Simulation summary

Heusler Co₂MnGa (Fm3̄m, cubic), Cd at the Mn position, 1 out of 8 by PBEsol+DMFT -> maximum long-time d-shell magnetic moment in the paramagnetic phase 3.331 Bohr magnetons, largest instantaneous d-electron local moment 3.537 Bohr magnetons
rutile VO2 (P42/mnm), (101) surface, 4.8 Å film by PBEsol+DMFT -> maximum long-time d-shell magnetic moment in the paramagnetic phase 0.604 Bohr magnetons, largest instantaneous d-electron local moment 1.596 Bohr magnetons, mass enhancement m*/m 1.830
YTi₂Co₃ (P4/mmm, tetragonal) by PBEsol+DMFT -> maximum long-time d-shell magnetic moment in the paramagnetic phase 0.252 Bohr magnetons, largest instantaneous d-electron local moment 1.613 Bohr magnetons
Rb₂Co₂NiS₄ (Fmmm, orthorhombic), Fe at the Ni position, 1 out of 4 by PBEsol+DMFT -> maximum long-time d-shell magnetic moment in the paramagnetic phase 2.087 Bohr magnetons, largest instantaneous d-electron local moment 2.320 Bohr magnetons
Ir₈Co (I4/mmm, tetragonal) by PBEsol+DMFT -> maximum long-time d-shell magnetic moment in the paramagnetic phase 0.322 Bohr magnetons, largest instantaneous d-electron local moment 1.546 Bohr magnetons
Pd₂O₃ (Cmmm, orthorhombic) by PBEsol+DMFT -> maximum long-time d-shell magnetic moment in the paramagnetic phase 1.015 Bohr magnetons, largest instantaneous d-electron local moment 1.411 Bohr magnetons
IrCo₅Ni₄ (P3m1, trigonal), Pd at the Ni position (site 2 of 4), 8.33% Pd-doped by PBEsol+DMFT -> maximum long-time d-shell magnetic moment in the paramagnetic phase 0.851 Bohr magnetons, largest instantaneous d-electron local moment 1.644 Bohr magnetons
MoCoPt₁₄ (P4/mmm, tetragonal), neutral Co-on-Pt antisite (site 1 of 5), 32-atom host supercell by PBEsol+DMFT -> maximum long-time d-shell magnetic moment in the paramagnetic phase 1.870 Bohr magnetons, largest instantaneous d-electron local moment 2.033 Bohr magnetons
RuCo₃Cu (R3m, rhombohedral) by PBEsol+DMFT -> maximum long-time d-shell magnetic moment in the paramagnetic phase 0.884 Bohr magnetons, largest instantaneous d-electron local moment 1.650 Bohr magnetons, mass enhancement m*/m 2.107
Cr₃Mn₄ (I4/mmm, tetragonal) by PBEsol+DMFT -> maximum long-time d-shell magnetic moment in the paramagnetic phase 0.730 Bohr magnetons, largest instantaneous d-electron local moment 2.111 Bohr magnetons, mass enhancement m*/m 1.612
CaIrFeGe₂ (I4̄m2, tetragonal), (100) face, d_slab = 6.1 Å by PBEsol+DMFT -> maximum long-time d-shell magnetic moment in the paramagnetic phase 2.006 Bohr magnetons, largest instantaneous d-electron local moment 2.352 Bohr magnetons
Mn₃Fe₄Co (Pmm2, orthorhombic) by PBEsol+DMFT -> maximum long-time d-shell magnetic moment in the paramagnetic phase 0.408 Bohr magnetons, largest instantaneous d-electron local moment 2.059 Bohr magnetons, mass enhancement m*/m 1.530